Formula; Case; Method; Remark; Segregation energy at the most stable site, relative to a substitutional site in bulk Ir (negative = favorable segregation) [eV]
Mo at the Σ3 (112)[1-10] symmetric tilt grain boundary in fcc Ir; one solute atom per 0.72 nm²; r²SCAN; this method missed its lab check; 0.10